Simulation summary

Task: estimate the r2SCAN ΔSCF on r2SCAN+rVV10 geometries result for a surface Ta atom (bonded to 5 N, and to C of the adsorbate; 0.7 Å below the adsorbate-free surface's top heavy atom) beside intact adsorbed SiMe3(NHSiMe3) on bare cubic TaN(100), distorted (coverage 0.65 per nm²) (remark: its lab check passed, but had no case like this; the thin slab distorts; the surface is metastable, as it has a lower form; the slab is probably too thin, so it may be 0.4 eV off; its calibration, in a metal, may not carry over; at best metastable, as a reacted form is lower).
Answer: core-level Ta 4f7/2 binding energy (from the Fermi level, calibrated to one measured line) 23.90 eV